Computed values

1. YNi4Ga2Al (11-20) in #166, 10.0 Å thin film: DFT-LDA average DOS within approximately ±0.2 eV of the Fermi level 0.599 states/eV per atom
2. LiFeAl2O6 in C2/m, (010) surface, 4.2 Å film: HISS (remark: not the ground state) EA 5.04 eV